Calculated properties

TaNiSi (Pnma), (101) surface by the study of adsorption in HSE06 (starting from r2SCAN's structures) => adsorption energy of H by HSE06 -1.076 eV
ZrScGe4 (Amm2, no. 38), (001)-oriented surface by the study of adsorption in HSE06 (starting from r2SCAN's structures) => adsorption energy of H by HSE06 -0.12 eV, adsorption energy of S by HSE06 -1.44 eV, adsorption energy of H less that of S by HSE06 1.33 eV
ordered Hf0.75Zr0.25N (Pm-3m, no. 221), (100)-oriented surface by the study of adsorption in HSE06 (starting from r2SCAN's structures) (remark: on one of two sides that nearly tie) => adsorption energy of H by HSE06 -0.58 eV
Ga2Mg2Te5 (P-3m1, no. 164), (0001)-oriented surface by the study of adsorption in HSE06 (starting from r2SCAN+rVV10's structures) (remark: at this coverage) => adsorption energy of H by HSE06 1.54 eV
Rh3Hf5 (P4/mmm, no. 123), (110)-oriented surface by the study of adsorption in HSE06 (starting from r2SCAN's structures) => adsorption energy of H by HSE06 -0.971 eV
MoTa4C4 (I4/m, no. 87), (001)-oriented surface by the study of adsorption in HSE06 (starting from r2SCAN's structures) => adsorption energy of H by HSE06 -0.45 eV, adsorption energy of N by HSE06 -1.73 eV, adsorption energy of H less that of N by HSE06 1.286 eV
magnesium indium telluride (I-4, no. 82), (110)-oriented surface by the study of adsorption in HSE06 (starting from r2SCAN's structures) => adsorption energy of H by HSE06 0.58 eV
ZnNiY2 (P2_1/m, no. 11), (10-1)-oriented surface by the study of adsorption in HSE06 (starting from r2SCAN's structures) => adsorption energy of H by HSE06 -0.91 eV, adsorption energy of CH3 by HSE06 0.07 eV, adsorption energy of H less that of CH3 by HSE06 -0.97 eV
In2Ni3Se2 shandite, (0001)-oriented surface by the study of adsorption in HSE06 (starting from r2SCAN's structures) => adsorption energy of H by HSE06 -0.276 eV, adsorption energy of CO by HSE06 -0.70 eV, adsorption energy of H less that of CO by HSE06 0.42 eV
Pd8SbAs2 (C2/m), (51-1) surface by the study of adsorption in HSE06 (starting from r2SCAN's structures) => adsorption energy of H by HSE06 -0.39 eV, adsorption energy of S by HSE06 -1.393 eV, adsorption energy of H less that of S by HSE06 1.00 eV
CdCu2SiS4 (I-42m, no. 121), (001)-oriented surface, slab: large by the study of adsorption in HSE06 (starting from r2SCAN's structures) => adsorption energy of H by HSE06 1.45 eV
thallium tantalum selenide (I-43m, no. 217), (110)-oriented surface by the study of adsorption in HSE06 (starting from r2SCAN+rVV10's structures) => adsorption energy of H by HSE06 1.61 eV